Computed values

Ag1 Ca1 Ga1 Sb2(11-20) (P3m1), thickness t = 6.8 Å by PBEsol → γ_surf 0.5 J/m²
L12 Ni3Mn(111), thickness t = 8.1 Å by PBE (remark: doubtful: it includes the strain energy of another functional's geometry) → γ_surf 2.1 J/m²
C3 Ta2 V1(110) (I4/mmm), thickness t = 6.5 Å by PBEsol → γ_surf 1.7 J/m²
KInS2 (I-42d), (110) surface, 10.1 Å film by PBE (remark: doubtful: it includes the strain energy of another functional's geometry) → γ_surf 0.4 J/m²
Cl1 I1 Rb2(110) (P4/mmm), thickness t = 5.8 Å by PET-OMat-S+D3(BJ) (machine-learned potential) → γ_surf 0.2 J/m²
Al5 Ga1 N6(10-10) (P31m), thickness t = 9.4 Å by PBE+D3 (remark: doubtful: it includes the strain energy of another functional's geometry) → γ_surf 2.6 J/m²
Al1 Ga1 In2 P4(010) (Cm), thickness t = 10.0 Å by PBEsol → γ_surf 0.8 J/m²
Cd1 Mn1 Te2(11-20) (R3m), thickness t = 6.9 Å by SevenNet-l3i5 (machine-learned potential) (remark: not the ground state) → γ_surf 0.2 J/m²
Be3 S2 Se2 Zn1(11-20) (R3m), thickness t = 3.6 Å by PBE+U (remark: doubtful: it includes the strain energy of another functional's geometry) → γ_surf 0.2 J/m²
Lu1 Na1 O2(001) (I4_1/amd), thickness t = 10.1 Å by SevenNet-0 (machine-learned potential) → γ_surf 0.8 J/m²
MgCdTe2 (P3m1), (11-20) surface, 6.8 Å film by LDA → γ_surf 0.4 J/m²
hexagonal lanthanum chloride(0001), thickness t = 6.6 Å by PW91 (remark: doubtful: it includes the strain energy of another functional's geometry) → γ_surf 0.3 J/m²
rock-salt titanium carbide(110), thickness t = 7.7 Å by LDA (remark: doubtful: it includes the strain energy of another functional's geometry) → γ_surf 4.1 J/m²; vs observed: TiC (Fm-3m): mean surface energy 1.19 J/m² (polycrystal)
Ge1 O4 Si1(010) (Cmmm), thickness t = 9.3 Å by SevenNet-0 (machine-learned potential) → γ_surf 1.0 J/m²
MoNi (P4/nmm), (001) surface, 10.9 Å film by PBE → γ_surf 3.5 J/m²
Mo3 Si8 W1(010) (Immm), thickness t = 11.7 Å by PET-MAD-S 1.6 (machine-learned potential) → γ_surf 2.1 J/m²